Computed values

We ran PBEsol ΔSCF on r2SCAN geometries on a pair made of N replacing O and Zr replacing Si in α-quartz silicon(IV) oxide (charge +1, atom: Zr with 6 O at 1.91 to 2.66 Å and 1 N at 2.06 Å, part of the defect) (remark: such values missed their lab check, which had only other elements) and found that its Zr 3d core-level binding energy shift relative to substitutional Zr on the Si site in charge state 0 is 1.08 eV.